Computed values

When a Zn atom (bonded to 4 O at 1.94 to 2.02 Å) in amorphous indium gallium zinc oxide with an atomic ratio of In:Ga:Zn = 1:1:4 (quenched sample no. 5, free of defects) is calculated with r2SCAN with semicore states (remark: such values missed their lab check; a learned potential made the glass), the ⁶⁷Zn quadrupolar coupling constant C_Q is -10.9 MHz.
When a Zn atom (bonded to 4 O; 3.38 Å from the defect) at an O vacancy holding one H (charge -1; as H on metal; the missing O was bonded to 3 In and 1 Ga; nearest metals In at 2.2 Å, In at 2.6 Å, Ga at 2.7 Å, In at 2.8 Å and In at 3.3 Å) in amorphous indium gallium zinc oxide with an atomic ratio of In:Ga:Zn = 5:1:6 is calculated with HSE06 on r2SCAN geometries (remark: such values missed their lab check; a learned potential made the glass; it may ionize in a larger cell; metals trap two of the electrons, and in HSE06 such forms are almost never as stable as charge +1), the ⁶⁷Zn quadrupolar coupling constant C_Q is 19.4 MHz.
When a Zn atom (bonded to 4 O; 3.93 Å from the defect) at interstitial H (charge -1; as a hydroxyl; nearest metals In at 2.7 Å, Zn at 2.7 Å, Zn at 2.7 Å, Ga at 2.9 Å and Zn at 3.0 Å) in amorphous indium gallium zinc oxide with an atomic ratio of In:Ga:Zn = 2:1:2 is calculated with HSE06 on r2SCAN geometries (remark: such values missed their lab check; a learned potential made the glass; metals trap two of the electrons, and in HSE06 such forms are almost never as stable as charge +1; includes a lasting rearrangement of the glass), the ⁶⁷Zn quadrupolar coupling constant C_Q is -27.4 MHz.
We ran r²SCAN on a Zn atom (bonded to 3 O; to 4 O without the defect; 1.60 Å from the defect) at an O vacancy with one H 3.1 Å away (charge -1; as H on metal; the missing O was bonded to 1 In, 2 Ga and 1 Zn; the metals nearest to the vacant site are Zn at 1.6 Å, In at 2.0 Å, Ga at 2.3 Å, In at 3.2 Å and Ga at 3.4 Å) in InGaZnO4 (amorphous, low density, 5.24 g/cm³) (remark: such values missed their lab check; a learned potential made the glass; it may ionize in a larger cell; metals trap two of the electrons, and in HSE06 such forms are almost never as stable as charge +1) and found that its ⁶⁷Zn quadrupolar coupling constant C_Q is 18.1 MHz and its ηQ is 0.23.
When a Zn atom (bonded to 5 O; 3.95 Å from the defect) at interstitial H (charge -1; as a hydroxyl; nearest metals Zn at 2.5 Å, Zn at 2.7 Å, In at 2.8 Å, In at 2.8 Å and In at 2.9 Å) in a-In-Zn-O (cation ratio In:Zn = 5:1) is calculated with HSE06 on r2SCAN geometries (remark: such values missed their lab check; a learned potential made the glass; it may ionize in a larger cell; metals trap two of the electrons, and in HSE06 such forms are almost never as stable as charge +1), the ⁶⁷Zn quadrupolar coupling constant C_Q is 11.4 MHz.
We ran LAK on r2SCAN geometries on a Zn atom (bonded to 4 O at 1.93 to 2.02 Å) in a-In-Zn-O (cation ratio In:Zn = 2:1) (quenched sample no. 8, free of defects) (remark: such values missed their lab check; a learned potential made the glass) and found that its ⁶⁷Zn quadrupolar coupling constant C_Q is 15.5 MHz.
We ran r²SCAN on a Zn atom (bonded to 4 O; 3.87 Å from the defect) at interstitial H (charge +1; as a hydroxyl; nearest metals Zn at 2.5 Å, Zn at 2.5 Å, In at 2.6 Å, Zn at 2.9 Å and Zn at 2.9 Å) in a-In-Zn-O (cation ratio In:Zn = 1:1) (remark: such values missed their lab check; a learned potential made the glass) and found that its ⁶⁷Zn quadrupolar coupling constant C_Q is 26.2 MHz and its ηQ is 0.73.
When a Zn atom (bonded to 4 O; 3.75 Å from the defect) at an O vacancy with one H 3.4 Å away (charge -1; as H on metal; the missing O was bonded to 1 Ga and 3 Zn; the metals nearest to the vacant site are Zn at 1.5 Å, Ga at 1.6 Å, Zn at 2.8 Å, Zn at 3.3 Å and Zn at 3.4 Å) in amorphous indium gallium zinc oxide with an atomic ratio of In:Ga:Zn = 1:1:2 is calculated with r²SCAN (remark: such values missed their lab check; a learned potential made the glass; metals trap two of the electrons, and in HSE06 such forms are almost never as stable as charge +1), the ⁶⁷Zn quadrupolar coupling constant C_Q is 20.4 MHz and the ηQ is 0.28.